[PBEsol] Ga2B2AsBi3 (C2): speed of sound (longitudinal, polycrystalline) = 3.924 km/s, transverse sound velocity v_t of the polycrystalline aggregate = 2.294 km/s, Debye temperature from elastic wave velocities = 265.5 K
[PBEsol] In4Pt4Cd3Mg (P-43m): speed of sound (longitudinal, polycrystalline) = 3.461 km/s, transverse sound velocity v_t of the polycrystalline aggregate = 1.361 km/s, Debye temperature from elastic wave velocities = 165.9 K